First-principles data

Calculations on MgMnB2O5 in P-1, #2 with DFT-r2SCAN yield a crystal elongation from the Wulff construction of 1.2, a flatness of the Wulff polyhedron of 1.61, a percentage area of the main crystallographic form in the equilibrium habit of 44 %, a Wulff-averaged surface energy of 0.68 J m-2, a formation energy E_f of 5 nm NPs of -2.524 eV per atom and an equilibrium morphology sphericity of 0.777.
With DFT-HSE06, we obtain for V6O11 in P-1, #2 a calculated minimum direct band gap of 1.25 eV, a mass density of 4.69 g/cm3 and a formation energy with respect to competing phases of 20 meV atom⁻¹.
Calculations on Mg17HgAl11 in Cm, #8 with DFT-r2SCAN yield a G of 26 GPa and a Young's modulus of elasticity of 68 GPa.
With DFT-r2SCAN, we obtain for Y3Hf2N4 in C2/m an E_f of -1.74 eV per atom.
Calculations on the (111) face of face-centered cubic Co (sites: 2) with RPA, on RPBE's structures yield a RPA adsorption energy of CO of -0.87 eV.
Calculations on the (12-32) surface of LaWN3 in R3c with r2SCAN+rVV10 (remark: from the mean of two unlike faces) yield a semi-local DFT ionization potential (IP) of 4.74 eV and a semi-local DFT electron affinity (EA) of 3.37 eV.
With DFT-HSE06, we obtain for Bi2Sn2Te5 in P-3m1, #164 a calculated minimum direct band gap of 0.70 eV.
With DFT-r2SCAN, we obtain for NdPt3Ga2 in P6/mmm an E_f of -0.99 eV per atom.